DFT results

Compound, System, Functional, Bader charge of Te (one atom 5.8 Å from the defect's centre) [e], Bader charge of Cd (one atom 5.8 Å from the defect's centre) [e], Bader charge of Te (one atom 6.4 Å from the defect's centre) [e]
CdTe, "complex formed by an arsenic substitutional on tellurium and a phosphorus substitutional on tellurium, charge +2", DFT-r2SCAN, -0.58, 0.57, -0.58